Calculated properties

[r2SCAN] WCSi (I4mm): density = 9.828 g/cm³, mean distance to the nearest neighbour = 2.146 Å, lattice constant a = 2.956 Å, lattice constant c = 8.662 Å, mean distance from the C site to its 10 nearest neighbours = 2.556 Å
[r2SCAN] TaCo2Al (P4/mmm) (remark: without LO-TO splitting): top optical phonon = 358 cm⁻¹